Simulation summary

Compound  System  Method  Energy to create a vacancy of the most electropositive constituent (RPA-corrected) [eV]
beta-Nb2C  neutral missing Nb atom (v(Nb))  r2SCAN with the RPA's correction  5.20